At the r2SCAN on r2SCAN+rVV10 geometries level, a surface Zr atom (bonded to 6 O, and to S of the adsorbate; 1.3 Å below the adsorbate-free surface's top heavy atom) beside intact adsorbed BuSH on hydroxylated m-ZrO2(-111) slab with 4.5 bridge-bonded OH per nm² of surface (coverage = 0.75/nm2) (remark: at best metastable, as a reacted form is lower; a bond of the surface opens) shows a Bader charge of Zr (ground state) of 2.63 e and a Bader charge of Zr (with the core hole, counting its charge) of 2.64 e.

According to r2SCAN on r2SCAN+rVV10 geometries, a Zr atom (in C9H17N2Zr; bonded to 2 N and 5 C, and to O of the surface) of the adsorbed product of the step O-H* + ZrCp(NMe2)3 → O-Zr(C5H5)(NMe2)2* + HNMe2 on amorphous Ta2O5 with 4.7 OH groups/nm² (coverage = 0.79/nm2) (remark: one small patch, and a learned potential made the glass; the surface is metastable, as it has a lower form; the product may have lower forms) has a Bader charge of Zr (ground state) of 2.31 e, a Bader charge of Zr (with the core hole, counting its charge) of 2.21 e and an adsorbate's gain of Bader electrons with the core hole (which overstates the charge transfer) of 0.18.

According to r2SCAN on r2SCAN+rVV10 geometries, a Zr atom (bonded to 4 Cl, and to 2 N of the surface) of intact adsorbed ZrCl4 on clean (10-10) surface of GaN (coverage = 1.01/nm2) (remark: less sure, as electrons probably drifted into a level that the hole pulls down) has a Bader charge of Zr (with the core hole, counting its charge) of 2.21 e and an adsorbate's gain of Bader electrons with the core hole (which overstates the charge transfer) of 0.70.